Calculated properties

## ZrAl$_{2}$Si (I4/mmm, No. 139), (100) face, 9.6 Å film
hybrid DFT (HSE06) results
remark: doubtful: it includes the strain energy of another functional's geometry
γ$_{surf}$: 1.6 J m⁻²

## ordered PbS$_{0.5}$Te$_{0.5}$ (R3m, No. 160), (11$\bar{2}$0) face, 12.8 Å film
MS0 results
remark: doubtful: it includes the strain energy of another functional's geometry
γ$_{surf}$: 0.3 J m⁻²

## Rb$_{2}$CdSbH (P2$_{1}$/m, No. 11), (010) face, 7.1 Å film
HISS+SOC results
remark: doubtful: it includes the strain energy of another functional's geometry
γ$_{surf}$: 0.3 J m⁻²

## Au$_{8}$Al (C2/m, No. 12), (100) face, 17.6 Å film
HISS results
remark: doubtful: it includes the strain energy of another functional's geometry
γ$_{surf}$: 1.1 J m⁻²

## SrPtGa (P$\bar{6}$m2, No. 187), (11$\bar{2}$0) face, 4.3 Å film
PET-OMAD-S (machine-learned potential) results
γ$_{surf}$: 0.8 J m⁻²

## HfO$_{2}$ (P4$_{2}$/nmc, No. 137), (101) face, 8.8 Å film
SevenNet-l3i5 (machine-learned potential) results
γ$_{surf}$: 1.1 J m⁻²

## ZrMoN (P4/nmm, No. 129), (100) face, 8.0 Å film
PET-OMat-S (machine-learned potential) results
γ$_{surf}$: 2.6 J m⁻²

## La$_{4}$Zn$_{2}$In (R$\bar{3}$m, No. 166), (0001) face, 8.4 Å film
DFT (r2SCAN) results
γ$_{surf}$: 0.7 J m⁻²

## Fr$_{2}$Te$_{3}$ (Cmc2$_{1}$, No. 36), (110) face, 20.8 Å film
PET-MAD-S 1.6 (machine-learned potential) results
γ$_{surf}$: 0.2 J m⁻²

## Ba4InO (I41/a), (001) surface, 18.0 Å film
r2SCAN+rVV10 results
γ$_{surf}$: 0.4 J m⁻²

## Fe4CoPt2Ni (P4mm), (110) surface, 9.4 Å film
DFT-PBEsol results
γ$_{surf}$: 2.5 J m⁻²

## TiTaMo$_{2}$ (Cmcm, No. 63), (001) face, 9.0 Å film
WC results
remark: doubtful: it includes the strain energy of another functional's geometry
γ$_{surf}$: 2.7 J m⁻²

## PtAg$_{2}$Cu$_{4}$ (R3m, No. 160), (11$\bar{2}$0) face, 6.8 Å film
MACE-MPA-0 (machine-learned potential) results
γ$_{surf}$: 1.2 J m⁻²

## NbMo$_{2}$ (I4/mmm, No. 139), (110) face, 6.7 Å film
SevenNet-l3i5 (machine-learned potential) results
γ$_{surf}$: 2.2 J m⁻²

## Ni$_{4}$ZnAl (C2/m, No. 12), (100) face, 11.5 Å film
HISS results
remark: doubtful: it includes the strain energy of another functional's geometry
γ$_{surf}$: 2.0 J m⁻²

## NbNiGe (Pnma, No. 62), (100) face, 9.4 Å film
DFT (LDA) results
remark: doubtful: it includes the strain energy of another functional's geometry
γ$_{surf}$: 3.1 J m⁻²